Computed values

| Crystal | Case | Functional | Remark | Result |
|---|---|---|---|---|
| InGaZnO4:Re (R3m, 11.1% substitution on the Zn site, [Re] = 1.4×10²¹ cm⁻³) | crystal with Ga layers and Zn layers kept apart, neutral dopants (q = 0) in a periodic array, cell vectors fixed at the undoped r2SCAN lattice, site symmetry 1, no spin-orbit interaction | LAK on r²SCAN geometries | not checked against measurements; another form is close in energy, and other methods may prefer it | calculated Ē(third-lowest majority-spin in-gap impurity band) − E_VBM 1.86 eV; calculated bottom of the third-lowest majority-spin impurity band in the gap (above the valence band edge) 1.66 eV; calculated top of the third-lowest majority-spin impurity band in the gap (above the valence band edge) 1.89 eV; filling of the third-lowest majority-spin impurity band in the gap 100 %; share on Re of the third-lowest majority-spin impurity band in the gap 54 %; share on Re's neighbors of the third-lowest majority-spin impurity band in the gap 26 % |
| monoclinic β-Ga2O3 (C2/m) with 4.17% of the Ga atoms replaced by Mn (1.6×10²¹ cm⁻³) | ordered array of neutral impurities, 6 nearest-neighbor O, pure host's r2SCAN lattice, local symmetry Cs, spin-orbit coupling neglected | DFT-r2SCAN | not checked against measurements; another form is close in energy, and other methods may prefer it | calculated Ē(third-lowest majority-spin in-gap impurity band) − E_VBM 2.69 eV; calculated bottom of the third-lowest majority-spin impurity band in the gap (above the valence band edge) 2.61 eV; calculated top of the third-lowest majority-spin impurity band in the gap (above the valence band edge) 2.75 eV; filling of the third-lowest majority-spin impurity band in the gap 0.0 %; share on Mn of the third-lowest majority-spin impurity band in the gap 65 %; share on Mn's neighbors of the third-lowest majority-spin impurity band in the gap 26 % |